Simulation summary

Crystal; Symmetry; System; Functional; Remark; Result
Cs2BaThS4; P2/m, #10; -; r²SCAN; -; "lattice constant a 7.786 Å; lattice constant b 4.388 Å; lattice constant c 8.463 Å; β of the conventional cell 107.5 °"
Hf2AgCu; P4mm, #99; -; r²SCAN; -; "lattice constant a 3.340 Å; lattice constant c 6.463 Å"
Zn2HfO4; Imma; Sb substituting for Zn (4-fold site), 1 in 8; r²SCAN; -; "lattice constant a 5.974 Å; lattice constant b 6.301 Å; lattice constant c 9.159 Å; mean distance from the doped site to its 4 nearest neighbours 2.288 Å; change in volume per atom 5.075 %"
hexagonal molybdenum ditelluride; -; substitutional Ir impurity at the Mo site (IrMo), 1-in-8 replacement; r2SCAN+rVV10; -; "lattice constant a 3.556 Å; lattice constant c 14.16 Å; mean distance from the doped site to its 6 nearest neighbours 2.699 Å; change in volume per atom 0.634 %"
WTiMo2Te8; P-6m2; -; r2SCAN+rVV10; -; "lattice constant a 3.586 Å; lattice constant c 28.25 Å"
FeRh2Al8; Immm, #71; -; r²SCAN; not the ground state; "lattice constant a 4.037 Å; lattice constant b 7.388 Å; lattice constant c 10.74 Å; density 4.952 g/cm³; mean distance to the nearest neighbour 2.534 Å; shortest distance between two atoms 2.489 Å"
Ga8Te5S3; P3m1; Se substituting for S (site 2 of 3), 1 in 9; r2SCAN+D3(BJ); -; "lattice constant a 3.908 Å; lattice constant c 32.83 Å; mean distance from the doped site to its 3 nearest neighbours 2.535 Å; change in volume per atom 0.545 %"
V5W4; I4/mmm, #139; substitutional Ti impurity at the vanadium site (Ti_V) (8-fold site), 1-in-15 replacement; r²SCAN; -; "lattice constant a 9.206 Å; lattice constant c 3.082 Å; mean distance from the doped site to its 8 nearest neighbours 2.691 Å; change in volume per atom 0.831 %"
Sr3Ga2Sn3; P21/m, #11; -; r²SCAN; -; "lattice constant a 4.722 Å; lattice constant b 16.11 Å; lattice constant c 6.575 Å"
Ag2CuAl9; P-3, #147; -; r²SCAN; -; "lattice constant a 5.575 Å; lattice constant c 7.105 Å"
LaAg3Al; I4mm, #107; substitutional Ge impurity at the Al site (GeAl), 1-in-5 replacement; r²SCAN; -; "lattice constant a 4.594 Å; lattice constant c 10.42 Å; mean distance from the doped site to its 5 nearest neighbours 2.672 Å; change in volume per atom 0.083 %"
AgZnGa; P3m1, #156; substitutional Ge impurity at the Ga site (GeGa), 1-in-9 replacement; r²SCAN; -; "lattice constant a 2.962 Å; lattice constant c 6.464 Å; mean distance from the doped site to its 12 nearest neighbours 2.879 Å; change in volume per atom 0.576 %"